First-principles data

DFT (r2SCAN) gives an O atom (bonded to 1 In and 3 Zn; 2.53 Å from the defect) at interstitial H (charge +1; as a hydroxyl; nearest metals Zn at 2.4 Å, Zn at 2.5 Å, Zn at 2.5 Å, In at 2.7 Å and Ga at 2.9 Å) in amorphous InGaZnO4 (remark: such values missed their lab check; a learned potential made the glass) a C_Q (e²qQ/h) of ¹⁷O of 2.86 MHz and a η (EFG) of 0.57.